Calculated properties

1. HfPtS3Se, P substituting for Se in a sheet, 25% P: r²SCAN+D3(BJ) total magnetic moment per cell 1 μ_B, maximum site-projected spin moment 0.408 μ_B